crystal	space group	system	theory	remark	result	observed
Al2Se3S2	Cm	-2% uniaxial strain along [010]	r2SCAN+D3(BJ)	doubtful	harmonic mean of the directional hole effective masses 1.195 m_e	-
PbH3BrClF	Pnma	at 4 GPa	rVV10	-	harmonic mean of the directional hole effective masses 0.921 m_e	-
Cd2BiSbO6	R-3	-	WC	-	harmonic mean of the directional hole effective masses 1.335 m_e	-
Si2H2Cl4	P21/c	-	LDA	-	harmonic mean of the directional hole effective masses 1.832 m_e	-
Bi2PbTe2Se2	P2/m	+3% uniaxial strain along [100]	rev-vdW-DF2	doubtful: the gap is so narrow that the bands may be inverted	harmonic mean of the directional hole effective masses 0.139 m_e	-
HgAgPS4	I-4	on the lattice of NaHgPS4	PBEsol	-	harmonic mean of the directional hole effective masses 0.801 m_e	-
Rb2SbSeCl5	I4mm	-	PBEsol+U	doubtful: the gap is so narrow that the bands may be inverted	harmonic mean of the directional hole effective masses 0.822 m_e	-
Mo2ZnMgN4	P-3m1	-2.4% uniaxial strain along [0001]	PBEsol	-	harmonic mean of the directional hole effective masses 0.628 m_e; E(ε) − E(0) 10.62 meV atom⁻¹; longitudinal stress in uniaxial tension (+) or compression (−) -14.52 GPa	-
C10H7F2N3O	P-1	at 1.5 GPa	HSE06+D3	doubtful	harmonic mean of the directional hole effective masses 1.952 m_e	-
ZnTe	-	+1.12% shear strain between [110] and [001]	GLLB-SC	-	harmonic mean of the directional hole effective masses 0.205 m_e	unstrained ZnTe (F-43m): hole mass = 0.6 m_e (300 K)
AlLaP2O6	R-3m	at 5 GPa	PBEsol	doubtful	harmonic mean of the directional hole effective masses 1.819 m_e	-
Pb2SSe	-	sheet, +1.6% biaxial strain in its plane	LDA	doubtful	harmonic mean of the directional hole effective masses 0.178 m_e; E(ε) − E(0) 5.343 meV atom⁻¹; avg. in-plane σ2D (tension > 0) 1.147 N/m	-